First-principles data

Task: estimate the transition-state theory on PBEsol with r²SCAN+rVV10's prefactor result for a single antimony adatom at an A-type step, with its square microfacet, on Au(111) (remark: the same calculation in r2SCAN+rVV10 missed its lab check on barriers).
Answer: single-path rate of adatom descent at the step via the hopping mechanism at 25 °C 6600 s⁻¹, single-path rate of adatom descent at the step via the hopping mechanism at 100 °C 340000 s⁻¹, single-path rate of adatom descent at the step via the hopping mechanism at 250 °C 3.1e+07 s⁻¹ and single-path rate of adatom descent at the step via the hopping mechanism at 400 °C 3.8e+08 s⁻¹

Q: What does transition-state theory on r²SCAN+rVV10 with PBEsol's prefactor give for an individual Mg adatom at the Ti(0001) B-step with triangular microfacets (remark: this method missed its lab check on barriers)?
A: The single-path rate of adatom descent at the step via the hopping mechanism at 25 °C is 0.86 s⁻¹, the single-path rate of adatom descent at the step via the hopping mechanism at 100 °C is 280 s⁻¹, the single-path rate of adatom descent at the step via the hopping mechanism at 250 °C is 200000 s⁻¹ and the single-path rate of adatom descent at the step via the hopping mechanism at 400 °C is 7.9e+06 s⁻¹.